Calculated properties

bare Rh(111), surface Rh atom (bonded to H and 9 Rh, and to As of the adsorbate; 0.1 Å above the adsorbate-free surface's top heavy atom; one of 3 alike) beside reacted AsH3 (split into As (on Rh) and 3 × H (on Rh)), coverage 1.01 per nm² / r²SCAN+rVV10 (remark: other products may be lower) / bond length Rh-H 1.81 Å / shortest bond length Rh-Rh 2.69 Å / longest bond length Rh-Rh 2.74 Å / bond length Rh-As (to the adsorbate) 2.36 Å